- oP10-CrB4, (010) facet, 5.4 Å film: GGA-PBEsol surface formation energy 4.48 J m-2
- PbSiGe2 in P3m1, (11-20) facet, 4.1 Å film: GGA-PBEsol surface formation energy 0.63 J m-2
- Al3As2Sb in Imm2, (100) facet, 4.1 Å film: SevenNet-l3i5 (machine-learned potential) surface formation energy 0.50 J m-2
- ZrTaCN in R3m, (11-20) facet, 4.8 Å film: PET-OMat-S (machine-learned potential) surface formation energy 2.69 J m-2
- karrooite (MgTi2O5), (001) facet, 15.0 Å film: GGA-PBE (remark: doubtful: it includes the strain energy of another functional's geometry) surface formation energy 1.07 J m-2
- WC-type NbN in P-6m2, (11-20) facet, 7.4 Å film: PET-OMAD-S (machine-learned potential) surface formation energy 2.84 J m-2
- MgSiN2 in P3m1, (11-20) surface, 4.7 Å film: r²SCAN (remark: doubtful: it includes the strain energy of another functional's geometry) surface formation energy 1.43 J m-2
- CoFe in Pm-3m, (110) surface, 6.0 Å film: MACE-MPA-0 (machine-learned potential) surface formation energy 2.38 J m-2
- Pb4Se3Te in C2/m, (100) facet, 7.1 Å film: GGA-PBEsol surface formation energy 0.63 J m-2
- In3P2Sb in P3m1, (11-20) facet, 6.5 Å film: revPBE (remark: doubtful: it includes the strain energy of another functional's geometry) surface formation energy 0.39 J m-2
- Ni3Al4 in C2/m, (001) facet, 13.7 Å film: RPBE (remark: doubtful: it includes the strain energy of another functional's geometry) surface formation energy 1.27 J m-2
- NiCu3 in R-3m, (11-20) facet, 7.5 Å film: GGA-PBEsol surface formation energy 2.14 J m-2
- wurtzite HgTe, (10-10) facet, 15.9 Å film: CHGNet 0.3.0 (machine-learned potential) surface formation energy 0.01 J m-2
- NiAg3 in Pm-3m, (111) facet, 9.2 Å film: EAM (force field) surface formation energy 1.01 J m-2
- ScNbSi2 in Pmc2_1, (010) facet, 15.6 Å film: PET-OMAD-S (machine-learned potential) surface formation energy 1.92 J m-2
- HfO2 in P42/nmc, (100) surface, 7.1 Å film: r²SCAN (remark: doubtful: it includes the strain energy of another functional's geometry) surface formation energy 1.29 J m-2